| crystal | symmetry | case | method | remark | result | expt. |
|---|---|---|---|---|---|---|
| Ca2MgTe3 | P-3m1 | - | r2SCAN | - | cell volume per atom 30.4 A^3/atom | - |
| Cu1 Ga1 Mg1 Pt1 | #216 | - | revTPSS | - | formation energy per atom -0.47 eV per atom | - |
| Al2 Sc1 Sr1 | #38 | - | WC | doubtful: it includes the strain energy of another functional's geometry | formation energy per atom -0.17 eV per atom | - |
| Al1 As2 In3 Sb2 | #25 | - | PET-OMat-S+D3(BJ) (machine-learned potential) | - | lowest Γ-point phonon frequency excluding acoustic modes (imaginary reported as negative) 33.91 1/cm | - |
| Mo1 Nb1 Se3 Te1 | #156 | - | rVV10 | doubtful: two programs disagree under rVV10 | density of states within about 0.2 eV of the Fermi energy 0.491 states/eV per atom; largest on-site spin moment 0.327 μ_B | - |
| Ca2 O3 Sr1 | #164 | - | LDA | - | hole conductivity effective mass (directional harmonic mean) 0.792 m0 | - |
| hexagonal FeGe | #191 | -1.5% biaxial strain in the (10-10) plane | PBEsol | - | density of states within about 0.2 eV of the Fermi energy 0.827 states/eV per atom; spin polarisation near the Fermi level -61.64 %; largest on-site spin moment 1.337 μ_B; strain-induced change in total energy 5.493 meV per atom; average in-plane normal stress (+ tensile, − compressive) -4.033 GPa | unstrained FeGe (hexagonal, P6/mmm): ordered moment = 1.7 μB (for Fe, neutron diffraction) |
| Au1 Bi3 Cu1 | #11 | - | r2SCAN | - | cell volume per atom 25.7 A^3/atom | - |
| Ti2VC2 | R-3m | - | LDA | - | density of states within about 0.2 eV of the Fermi energy 0.687 states/eV per atom | - |
| InSnSb | P63mc | -1.2% uniaxial strain along [0001] | r2SCAN+D3(BJ) | doubtful | density of states within about 0.2 eV of the Fermi energy 0.371 states/eV per atom | - |
| As2 Se4 Sr1 | #1 | - | optB88-vdW | - | cell volume per atom 29.6 A^3/atom | - |
| Ag1 Br6 Fr2 Mo1 | #225 | - | HSE06 | - | lowest Γ-point phonon frequency excluding acoustic modes (imaginary reported as negative) 28.64 1/cm | - |
| Sc3Ni2Zn | P4/mmm | - | HISS | - | density of states within about 0.2 eV of the Fermi energy 0.402 states/eV per atom | - |
| InB4N3P2 | Cm | - | vdW-DF-cx | - | theoretical band gap E_g 0.00 eV | - |
| Si2CGe | P-4m2 | - | GFN1-xTB (tight binding) | - | lowest Γ-point phonon frequency excluding acoustic modes (imaginary reported as negative) 84.54 1/cm | - |
| Ti2TaNb3 | P3m1 | - | PBEsol | - | product of resistivity and electron mean free path in the ab plane 8.393 10⁻¹⁶ Ω m²; c-axis resistivity scaling figure of merit (ρ_0λ) 5.721 10⁻¹⁶ Ω m²; ν (Hill average) 0.388; longitudinal wave speed c_L in a polycrystal 4.902 km/s; polycrystalline shear wave velocity 2.098 km/s; Debye temperature (elastic) 273.5 K | - |
| Ga4 Hf1 Sc3 Ta4 | #107 | -4.5% uniaxial strain along [100] | r2SCAN | - | lattice parameter c 15.07 Å; crystallographic density D_x 9.808 g/cm³; average nearest-neighbor distance ⟨d_NN⟩ 2.693 Å; distance from scandium to the closest atom in its first coordination shell 2.716 Å; distance from Sc to its farthest first-shell neighbor 2.900 Å; mean transverse normal strain 0.700 % | - |
| Mo2RuNi | Pmm2 | - | PBEsol | without LO-TO splitting | highest Γ-point phonon frequency 239 1/cm | - |
| Ge1 Si6 Sn1 | #25 | +3% shear strain between [010] and [001] | HSE06 | - | theoretical min. direct gap 0.817 eV; strain-induced change in total energy 4.323 meV per atom; τ_shear 2.098 GPa | - |
| Ca2MgPd2 | C2/m | - | r2SCAN | - | density of states within about 0.4 eV of the Fermi energy 0.403 states/eV per atom | - |
| C2 Hf1 Nb1 | #160 | on the lattice of TiNbC2 | r2SCAN | - | density of states within about 0.2 eV of the Fermi energy 0.443 states/eV per atom; average band velocity magnitude at E_F 3.370 10⁵ m/s | - |
| Al2 B1 Ga1 P4 | #38 | - | r2SCAN | - | formation energy per atom -0.43 eV per atom | - |
| Cd2 Mg1 S3 | #71 | - | DD-RSH-CAM | - | theoretical min. direct gap 2.108 eV | - |
| Na2CaGeCl6 | R3 | at 0.5 GPa | r2SCAN | - | lattice parameter along the a axis 6.888 Å; lattice parameter c 18.45 Å; crystallographic density D_x 2.440 g/cm³; average nearest-neighbor distance ⟨d_NN⟩ 2.689 Å; distance from germanium to the closest atom in its first coordination shell 2.665 Å; distance from Ge to its farthest first-shell neighbor 2.690 Å | - |